Calculated properties

Ga0.923B0.077P [F-43m], random alloy by HSE06 hybrid DFT -> calculated band gap E_g 2.16 eV
IrAs2.25Sb0.75 [No. 204], random solid solution by HSE06 hybrid DFT -> calculated band gap E_g 0.57 eV
InAlN2 [No. 26] by r2SCAN meta-GGA -> calculated band gap E_g 1.78 eV; vs measured: Al0.5In0.5N (alloy, wurtzite, P63mc): optical gap = 2.56 eV (film, sputtered on sapphire, degenerate n-type 10^20-10^21 cm-3, Burstein-Moss shifted)
columbite calcium metaniobate by r2SCAN meta-GGA -> calculated band gap E_g 4.23 eV
Zr0.257Ce0.743O2 [No. 225], random solid solution by HSE06 hybrid DFT -> calculated band gap E_g 3.53 eV
MgTeSe (88.9% Se) [No. 216], random solid solution by HSE06 hybrid DFT -> calculated band gap E_g 3.22 eV
B0.933Pd0.067N [No. 194], random solid solution by HSE06 hybrid DFT (remark: The cell didn't keep the structure that is given, since its atoms moved up to 1.4 Å from their sites and it was strained by 8%, so its values are those of a distorted form) -> calculated band gap E_g 1.93 eV
Ca0.75Cr0.25O [No. 225], random solid solution by HSE06 hybrid DFT -> calculated band gap E_g 2.56 eV
CaMo0.25Mn0.75O3 [No. 62], random solid solution by HSE06 hybrid DFT -> calculated band gap E_g 1.87 eV
Gd0.25Y0.75AlO3 [Pnma], random alloy by HSE06 hybrid DFT -> calculated band gap E_g 7.24 eV
Sr2V0.467Ir0.533O4 [No. 139], random solid solution by HSE06 hybrid DFT (remark: One of its two starts of the spins gave no result, and may have been far lower, so its energies are only upper limits) -> calculated band gap E_g 0.64 eV
InV0.25P0.75O4 [No. 63], random solid solution by HSE06 hybrid DFT -> calculated band gap E_g 4.58 eV